formula; space group; functional; energy of formation [eV per atom]
trigonal LiPbBiBr6; P-31c; r²SCAN+rVV10; -1.1